Calculated properties

With DFT (PBE), we obtain for CeGd₃O₄ (space group Amm2, no. 38) (at p = 10 GPa) a distance from Ce to its farthest first-shell neighbor of 2.272 Å and a dilatation ΔV/V of -8.532 %.
With DFT (PBE), we obtain for ZrCe₂O₆ (space group Immm, no. 71) (+1.5% equibiaxial strain in (100)) a distance from Ce to its farthest first-shell neighbor of 2.407 Å and an εzz (z normal to the (100) plane) of -1.390 %.